First-principles data

At the r2SCAN with spin–orbit coupling level, electrons in Ba3(BO3)P (space group P63/mmc) shows a Seebeck coefficient at 300 K (doping 1e+18 per cm³) of -561 μV/K, a Seebeck coefficient at 300 K (doping 1e+19 per cm³) of -364 μV/K, a Seebeck coefficient at 300 K (doping 1e+20 per cm³) of -176 μV/K and a Seebeck coefficient at 300 K (doping 1e+21 per cm³) of -62 μV/K.
At the HSE06 with spin–orbit coupling level, electrons in Ba₄Hf₃S₁₀ (space group I4/mmm) shows a Seebeck coefficient at 300 K (doping 1e+18 per cm³) of -425 μV/K, a Seebeck coefficient at 300 K (doping 1e+19 per cm³) of -231 μV/K and a Seebeck coefficient at 300 K (doping 1e+20 per cm³) of -63 μV/K.
At the HSE06 with spin–orbit coupling level, holes in ThTa₂O₇ (space group C2/m) shows a Seebeck coefficient at 300 K (doping 1e+18 per cm³) of 632 μV/K, a Seebeck coefficient at 300 K (doping 1e+19 per cm³) of 434 μV/K, a Seebeck coefficient at 300 K (doping 1e+20 per cm³) of 240 μV/K and a Seebeck coefficient at 300 K (doping 1e+21 per cm³) of 72 μV/K.
At the HSE06 with spin–orbit coupling level, electrons in BaAl₂Te₂Se₂ (space group Cccm) shows a Seebeck coefficient at 300 K (doping 1e+18 per cm³) of -383 μV/K, a Seebeck coefficient at 300 K (doping 1e+19 per cm³) of -194 μV/K, a Seebeck coefficient at 300 K (doping 1e+20 per cm³) of -61 μV/K and a Seebeck coefficient at 300 K (doping 1e+21 per cm³) of -38 μV/K.
At the r2SCAN with spin–orbit coupling level, electrons in TbCuPb (space group P6₃mc) (remark: The undoped crystal's own electrons and holes change the coefficient by 10 μV/K or more up to 10²¹ per cm³ at 300 K, up to 10²¹ at 600 K and up to 10²¹ at 900 K, and the second set's often at heavier doping and lower temperature too. Those values hang on the overlap, and on giving electrons and holes the same relaxation time. r2SCAN can close a real gap. In the DFT code and without spin-orbit coupling, HSE06 gives these bands no gap) shows a Seebeck coefficient at 300 K (doping 1e+18 per cm³) of -16 μV/K, a Seebeck coefficient at 300 K (doping 1e+19 per cm³) of -16 μV/K, a Seebeck coefficient at 300 K (doping 1e+20 per cm³) of -16 μV/K and a Seebeck coefficient at 300 K (doping 1e+21 per cm³) of -16 μV/K.
According to r2SCAN with spin–orbit coupling, electrons in Hf₂TiO₆ (space group P4₂/mnm) has a Seebeck coefficient at 300 K (doping 1e+18 per cm³) of -805 μV/K, a Seebeck coefficient at 300 K (doping 1e+19 per cm³) of -607 μV/K, a Seebeck coefficient at 300 K (doping 1e+20 per cm³) of -409 μV/K and a Seebeck coefficient at 300 K (doping 1e+21 per cm³) of -215 μV/K.
According to r2SCAN with spin–orbit coupling, electrons in YInWO₆ (space group P4₂nm) has a Seebeck coefficient at 300 K (doping 1e+18 per cm³) of -666 μV/K, a Seebeck coefficient at 300 K (doping 1e+19 per cm³) of -468 μV/K, a Seebeck coefficient at 300 K (doping 1e+20 per cm³) of -272 μV/K and a Seebeck coefficient at 300 K (doping 1e+21 per cm³) of -94 μV/K.
At the HSE06 with spin–orbit coupling level, holes in CaLa2Ta2N6 (space group I4/mmm) shows a Seebeck coefficient at 300 K (doping 1e+18 per cm³) of 515 μV/K, a Seebeck coefficient at 300 K (doping 1e+19 per cm³) of 317 μV/K, a Seebeck coefficient at 300 K (doping 1e+20 per cm³) of 123 μV/K and a Seebeck coefficient at 300 K (doping 1e+21 per cm³) of 34 μV/K.
At the HSE06 with spin–orbit coupling level, electrons in barium metatantalate (space group Pbam) shows a Seebeck coefficient at 300 K (doping 1e+18 per cm³) of -587 μV/K, a Seebeck coefficient at 300 K (doping 1e+19 per cm³) of -389 μV/K, a Seebeck coefficient at 300 K (doping 1e+20 per cm³) of -197 μV/K and a Seebeck coefficient at 300 K (doping 1e+21 per cm³) of -64 μV/K.
According to HSE06 with spin–orbit coupling, holes in In₂Ti₂O₇ (space group C2/m) has a Seebeck coefficient at 300 K (doping 1e+18 per cm³) of 762 μV/K, a Seebeck coefficient at 300 K (doping 1e+19 per cm³) of 564 μV/K, a Seebeck coefficient at 300 K (doping 1e+20 per cm³) of 367 μV/K and a Seebeck coefficient at 300 K (doping 1e+21 per cm³) of 177 μV/K.
According to HSE06 with spin–orbit coupling, holes in LaZr₂F₁₁ (space group Ibam) (remark: The holes are so heavy that they may hop rather than move in bands, which the calculation assumes) has a Seebeck coefficient at 300 K (doping 1e+18 per cm³) of 732 μV/K, a Seebeck coefficient at 300 K (doping 1e+19 per cm³) of 534 μV/K, a Seebeck coefficient at 300 K (doping 1e+20 per cm³) of 336 μV/K and a Seebeck coefficient at 300 K (doping 1e+21 per cm³) of 147 μV/K.
At the r2SCAN with spin–orbit coupling level, holes in Sr₄Al₆O₁₂S (space group I4̄3m) (remark: The holes are so heavy that they may hop rather than move in bands, which the calculation assumes) shows a Seebeck coefficient at 300 K (doping 1e+18 per cm³) of 804 μV/K, a Seebeck coefficient at 300 K (doping 1e+19 per cm³) of 606 μV/K, a Seebeck coefficient at 300 K (doping 1e+20 per cm³) of 407 μV/K and a Seebeck coefficient at 300 K (doping 1e+21 per cm³) of 203 μV/K.
According to r2SCAN with spin–orbit coupling, holes in α-strontium uranate has a Seebeck coefficient at 300 K (doping 1e+18 per cm³) of 745 μV/K, a Seebeck coefficient at 300 K (doping 1e+19 per cm³) of 547 μV/K, a Seebeck coefficient at 300 K (doping 1e+20 per cm³) of 350 μV/K and a Seebeck coefficient at 300 K (doping 1e+21 per cm³) of 161 μV/K.
According to HSE06 with spin–orbit coupling, electrons in Nb₂Rh₂InSb (space group I4̄2d) has a Seebeck coefficient at 300 K (doping 1e+18 per cm³) of -446 μV/K, a Seebeck coefficient at 300 K (doping 1e+19 per cm³) of -257 μV/K, a Seebeck coefficient at 300 K (doping 1e+20 per cm³) of -102 μV/K and a Seebeck coefficient at 300 K (doping 1e+21 per cm³) of -28 μV/K.
According to r2SCAN with spin–orbit coupling, electrons in SrCu2O4 (space group I41/a) (remark: The undoped crystal's own electrons and holes change the coefficient by 10 μV/K or more up to 10¹⁸ per cm³ at 600 K and up to 10¹⁹ at 900 K, and the second set's often at heavier doping and lower temperature too. Those values hang on the gap, and on giving electrons and holes the same relaxation time. r2SCAN usually makes a gap too narrow. HSE06 gives these bands a gap of 2.30 eV; The electrons are so heavy that they may hop rather than move in bands, which the calculation assumes) has a Seebeck coefficient at 300 K (doping 1e+18 per cm³) of -710 μV/K, a Seebeck coefficient at 300 K (doping 1e+19 per cm³) of -512 μV/K, a Seebeck coefficient at 300 K (doping 1e+20 per cm³) of -314 μV/K and a Seebeck coefficient at 300 K (doping 1e+21 per cm³) of -126 μV/K.
According to r2SCAN with spin–orbit coupling, holes in LiAlCl4 (space group P21/c) (remark: The holes are so heavy that they may hop rather than move in bands, which the calculation assumes) has a Seebeck coefficient at 300 K (doping 1e+18 per cm³) of 778 μV/K, a Seebeck coefficient at 300 K (doping 1e+19 per cm³) of 580 μV/K, a Seebeck coefficient at 300 K (doping 1e+20 per cm³) of 382 μV/K and a Seebeck coefficient at 300 K (doping 1e+21 per cm³) of 184 μV/K.
According to r2SCAN with spin–orbit coupling, electrons in Au2S (space group Pn-3m) has a Seebeck coefficient at 300 K (doping 1e+18 per cm³) of -412 μV/K, a Seebeck coefficient at 300 K (doping 1e+19 per cm³) of -230 μV/K, a Seebeck coefficient at 300 K (doping 1e+20 per cm³) of -123 μV/K and a Seebeck coefficient at 300 K (doping 1e+21 per cm³) of -43 μV/K.
According to HSE06 with spin–orbit coupling, electrons in Cs₄Sb₂O₅ (space group Cm) has a Seebeck coefficient at 300 K (doping 1e+18 per cm³) of -587 μV/K, a Seebeck coefficient at 300 K (doping 1e+19 per cm³) of -391 μV/K, a Seebeck coefficient at 300 K (doping 1e+20 per cm³) of -213 μV/K and a Seebeck coefficient at 300 K (doping 1e+21 per cm³) of -90 μV/K.
At the HSE06 with spin–orbit coupling level, electrons in Li₄SrP₂ (space group R3̄m) shows a Seebeck coefficient at 300 K (doping 1e+18 per cm³) of -519 μV/K, a Seebeck coefficient at 300 K (doping 1e+19 per cm³) of -323 μV/K, a Seebeck coefficient at 300 K (doping 1e+20 per cm³) of -144 μV/K and a Seebeck coefficient at 300 K (doping 1e+21 per cm³) of -42 μV/K.
According to r2SCAN with spin–orbit coupling, electrons in coloradoite (mercury telluride) (remark: The undoped crystal's own electrons and holes change the coefficient by 10 μV/K or more up to 10¹⁸ per cm³ at 300 K, up to 10¹⁹ at 600 K and up to 10¹⁹ at 900 K, and the second set's often at heavier doping and lower temperature too. Those values hang on the gap, and on giving electrons and holes the same relaxation time. r2SCAN can close a real gap. HSE06 gives these bands no gap) has a Seebeck coefficient at 300 K (doping 1e+18 per cm³) of -65 μV/K, a Seebeck coefficient at 300 K (doping 1e+19 per cm³) of -75 μV/K and a Seebeck coefficient at 300 K (doping 1e+20 per cm³) of -25 μV/K.
According to HSE06 with spin–orbit coupling, holes in strontium arsenide (space group Pnma) has a Seebeck coefficient at 300 K (doping 1e+18 per cm³) of 486 μV/K, a Seebeck coefficient at 300 K (doping 1e+19 per cm³) of 293 μV/K, a Seebeck coefficient at 300 K (doping 1e+20 per cm³) of 136 μV/K and a Seebeck coefficient at 300 K (doping 1e+21 per cm³) of 51 μV/K.
According to r2SCAN with spin–orbit coupling, holes in Mg4ZnO5 (space group C2/m) has a Seebeck coefficient at 300 K (doping 1e+18 per cm³) of 687 μV/K, a Seebeck coefficient at 300 K (doping 1e+19 per cm³) of 490 μV/K, a Seebeck coefficient at 300 K (doping 1e+20 per cm³) of 303 μV/K and a Seebeck coefficient at 300 K (doping 1e+21 per cm³) of 151 μV/K.
At the HSE06 level, holes in Dy2O3 (space group P-3m1) shows a Seebeck coefficient at 300 K (doping 1e+18 per cm³) of 512 μV/K, a Seebeck coefficient at 300 K (doping 1e+19 per cm³) of 318 μV/K, a Seebeck coefficient at 300 K (doping 1e+20 per cm³) of 155 μV/K and a Seebeck coefficient at 300 K (doping 1e+21 per cm³) of 94 μV/K.
At the HSE06 with spin–orbit coupling level, holes in InAsS₃ (space group Cmc2₁) shows a Seebeck coefficient at 300 K (doping 1e+18 per cm³) of 570 μV/K, a Seebeck coefficient at 300 K (doping 1e+19 per cm³) of 373 μV/K, a Seebeck coefficient at 300 K (doping 1e+20 per cm³) of 186 μV/K and a Seebeck coefficient at 300 K (doping 1e+21 per cm³) of 62 μV/K.
According to r2SCAN with spin–orbit coupling, holes in alpha-lithium nitride has a Seebeck coefficient at 300 K (doping 1e+18 per cm³) of 628 μV/K, a Seebeck coefficient at 300 K (doping 1e+19 per cm³) of 431 μV/K, a Seebeck coefficient at 300 K (doping 1e+20 per cm³) of 239 μV/K and a Seebeck coefficient at 300 K (doping 1e+21 per cm³) of 88 μV/K.
According to HSE06 with spin–orbit coupling, holes in Cu₂CdGeTeS₃ (space group Cm) has a Seebeck coefficient at 300 K (doping 1e+18 per cm³) of 501 μV/K, a Seebeck coefficient at 300 K (doping 1e+19 per cm³) of 311 μV/K, a Seebeck coefficient at 300 K (doping 1e+20 per cm³) of 166 μV/K and a Seebeck coefficient at 300 K (doping 1e+21 per cm³) of 60 μV/K.
At the r2SCAN with spin–orbit coupling level, electrons in K₂GeSe₃ (space group P1̄) shows a Seebeck coefficient at 300 K (doping 1e+18 per cm³) of -577 μV/K, a Seebeck coefficient at 300 K (doping 1e+19 per cm³) of -379 μV/K, a Seebeck coefficient at 300 K (doping 1e+20 per cm³) of -189 μV/K and a Seebeck coefficient at 300 K (doping 1e+21 per cm³) of -52 μV/K.
According to r2SCAN with spin–orbit coupling, electrons in ordered Mg₀.₅Zn₀.₅O (space group P3m1) has a Seebeck coefficient at 300 K (doping 1e+18 per cm³) of -333 μV/K, a Seebeck coefficient at 300 K (doping 1e+19 per cm³) of -152 μV/K and a Seebeck coefficient at 300 K (doping 1e+20 per cm³) of -42 μV/K.
At the HSE06 with spin–orbit coupling level, electrons in Ba₂Ca(PO₄)₂ (space group C2/m) shows a Seebeck coefficient at 300 K (doping 1e+18 per cm³) of -442 μV/K, a Seebeck coefficient at 300 K (doping 1e+19 per cm³) of -249 μV/K, a Seebeck coefficient at 300 K (doping 1e+20 per cm³) of -89 μV/K and a Seebeck coefficient at 300 K (doping 1e+21 per cm³) of -22 μV/K.
According to r2SCAN with spin–orbit coupling, electrons in barium hexafluorotitanate (space group R3̄m) (remark: The electrons are so heavy that they may hop rather than move in bands, which the calculation assumes) has a Seebeck coefficient at 300 K (doping 1e+18 per cm³) of -784 μV/K, a Seebeck coefficient at 300 K (doping 1e+19 per cm³) of -586 μV/K, a Seebeck coefficient at 300 K (doping 1e+20 per cm³) of -388 μV/K and a Seebeck coefficient at 300 K (doping 1e+21 per cm³) of -192 μV/K.
According to HSE06 with spin–orbit coupling, electrons in SrAu2P4 (space group Fddd) has a Seebeck coefficient at 300 K (doping 1e+18 per cm³) of -452 μV/K, a Seebeck coefficient at 300 K (doping 1e+19 per cm³) of -262 μV/K, a Seebeck coefficient at 300 K (doping 1e+20 per cm³) of -127 μV/K and a Seebeck coefficient at 300 K (doping 1e+21 per cm³) of -41 μV/K.
At the r2SCAN with spin–orbit coupling level, electrons in terlinguaite (Hg₂OCl) shows a Seebeck coefficient at 300 K (doping 1e+18 per cm³) of -613 μV/K, a Seebeck coefficient at 300 K (doping 1e+19 per cm³) of -416 μV/K, a Seebeck coefficient at 300 K (doping 1e+20 per cm³) of -223 μV/K and a Seebeck coefficient at 300 K (doping 1e+21 per cm³) of -59 μV/K.